Density: theory against experiment

### K2WO4 (C2/m)
| source | value | notes |
|---|---|---|
| derived from the RPA on the volume (on r²SCAN's orbitals) | 4.28 g/cm³ | calculated |
| r2SCAN | 4.24 g/cm³ | calculated |
| PBEsol | 4.242 g/cm³ | calculated |
| r²SCAN+U | 4.23 g/cm³ | calculated |
| PBE | 4 g/cm³ | calculated |
| r²SCAN+rVV10 | 4.36 g/cm³ | calculated |
| lab | 4.208 g/cm³ | monoclinic |

### BaS3 (P-421m)
| source | value | notes |
|---|---|---|
| PBE | 3.8 g/cm³ | calculated |
| r2SCAN | 3.85 g/cm³ | calculated |
| PBEsol | 4.099 g/cm³ | calculated |
| HSEsol | 4.06 g/cm³ | calculated |
| r²SCAN+rVV10 | 3.95 g/cm³ | calculated |
| HSE06 | 3.86 g/cm³ | calculated |
| lab | 3.94 g/cm³ | - |

### ZrTe3 (P21/m)
| source | value | notes |
|---|---|---|
| optB88-vdW | 6.56 g/cm³ | calculated |
| vdW-DF3-opt2 | 6.81 g/cm³ | calculated |
| PBE | 6.36 g/cm³ | calculated |
| vdW-DF-cx | 6.94 g/cm³ | calculated |
| rev-vdW-DF2 | 6.77 g/cm³ | calculated |
| r2SCAN | 6.4 g/cm³ | calculated |
| r²SCAN+D4 | 6.58 g/cm³ | calculated |
| LDA | 7.19 g/cm³ | calculated |
| lab | 6970 kg/m³, or 6.97 g/cm³ | - |

### chalcomenite (CuSeO3·2H2O)
| source | value | notes |
|---|---|---|
| r2SCAN | 3.37 g/cm³ | calculated |
| r²SCAN+U | 3.37 g/cm³ | calculated |
| lab | 3.31 g/cm³ | orthorhombic, 298 K |
| lab | 3.322 g/cm³ | chalcomenite, from X-ray cell |
| lab | 3.346 g/cm³ | chalcomenite, single crystal, X-ray |
| lab | 3.312 g/cm³ | chalcomenite |

### (NH4)2HAsO4 (P21/c)
| source | value | notes |
|---|---|---|
| r²SCAN+rVV10 | 2.09 g/cm³ | calculated |
| lab | 1.99 g/cm³ | 298 K |
| lab | 1.989 g/cm³ | monoclinic, single crystal |

### Sr4Sn2Se9 (Pbam)
| source | value | notes |
|---|---|---|
| r²SCAN+rVV10 | 5.18 g/cm³ | calculated |
| lab | 5.2 g/cm³ | orthorhombic, 200 K, calculated from X-ray cell |

### ThMoB4 (Cmmm)
| source | value | notes |
|---|---|---|
| PBEsol | 9.24 g/cm³ | calculated |
| PBE | 9.04 g/cm³ | calculated |
| r2SCAN | 9.02 g/cm³ | calculated |
| lab | 9.05 g/cm³ | X-ray density, X-ray diffraction |

### SnTaS2 (P63/mmc)
| source | value | notes |
|---|---|---|
| r²SCAN+rVV10 | 7.29 g/cm³ | calculated |
| HSEsol | 7.47 g/cm³ | calculated |
| PBEsol | 7.4 g/cm³ | calculated |
| vdW-DF-cx | 7.36 g/cm³ | calculated |
| r2SCAN | 7.18 g/cm³ | calculated |
| PBE | 7.07 g/cm³ | calculated |
| vdW-DF3-opt2 | 7.25 g/cm³ | calculated |
| lab | 7.31 g/cm³ | density from cell, neutron powder diffraction |

### Ni7Zn6Ge2 (Fd-3m)
| source | value | notes |
|---|---|---|
| r2SCAN | 8.58 g/cm³ | calculated |
| lab | 8.35 g/cm³ | filled Ni2Ti type, X-ray density, X-ray diffraction |

### NH4NiPO4·H2O (Pmn21)
| source | value | notes |
|---|---|---|
| r²SCAN+U+rVV10 | 2.77 g/cm³ | calculated |
| lab | 2.7 g/cm³ | orthorhombic |

### UO2Cl2 (Pnma)
| source | value | notes |
|---|---|---|
| r2SCAN | 5.25 g/cm³ | calculated |
| r²SCAN+rVV10 | 5.47 g/cm³ | calculated |
| r²SCAN+U | 5.23 g/cm³ | calculated |
| PBE | 4.99 g/cm³ | calculated |
| lab | 5.43 g/cm³ | - |
| lab | 5.4 g/cm³ | - |

### BaSe3 (P-421m)
| source | value | notes |
|---|---|---|
| vdW-DF-cx | 5.72 g/cm³ | calculated |
| PBEsol | 5.766 g/cm³ | calculated |
| HSE06 | 5.38 g/cm³ | calculated |
| r²SCAN+rVV10 | 5.51 g/cm³ | calculated |
| r2SCAN | 5.36 g/cm³ | calculated |
| PBE | 5.33 g/cm³ | calculated |
| lab | 5.52 g/cm³ | BaS3 type, X-ray powder diffraction |

### La3Si2 (P4/mbm)
| source | value | notes |
|---|---|---|
| PBE | 5.62 g/cm³ | calculated |
| LDA | 6.006 g/cm³ | calculated |
| r²SCAN+rVV10 | 5.63 g/cm³ | calculated |
| PBEsol | 5.869 g/cm³ | calculated |
| r2SCAN | 5.55 g/cm³ | calculated |
| lab | 5.633 g/cm³ | X-ray |

### heidornite (Na2Ca3B5O8(SO4)2(OH)2Cl)
| source | value | notes |
|---|---|---|
| r2SCAN | 2.75 g/cm³ | calculated |
| lab | 2.753 g/cm³ | heidornite, single crystal |
| lab | 2.75 g/cm³ | heidornite |
| lab | 2.698 g/cm³ | heidornite, single crystal, calculated from X-ray cell |

### CdSO4·H2O (P21/c)
| source | value | notes |
|---|---|---|
| r2SCAN | 3.84 g/cm³ | calculated |
| r²SCAN+rVV10 | 3.97 g/cm³ | calculated |
| lab | 3.79 g/cm³ | monoclinic |
| lab | 3.81 g/cm³ | single crystal, X-ray density |
| lab | 3.786 g/cm³ | given as specific gravity |
| lab | 3.78 g/cm³ | single crystal, directly measured density |

### rock-salt LiI
| source | value | notes |
|---|---|---|
| r2SCAN | 4.127 g/cm³ | calculated |
| PBE | 4.075 g/cm³ | calculated |
| HSE06 | 4.11 g/cm³ | calculated |
| r²SCAN+rVV10 | 4.19 g/cm³ | calculated |
| PBEsol | 4.324 g/cm³ | calculated |
| r²SCAN+D4 | 4.14 g/cm³ | calculated |
| lab | 4.06 g/cm³ | 298 K |